NdCu2Ge2 in I4/mmm by DFT-HSE06 -> lowest ω_opt(Γ) (< 0 if imaginary) 70.28 1/cm
Ba2CdWO6 in I4/m, 6 GPa by r²SCAN+D3(BJ)-ATM -> static ε_r 21.9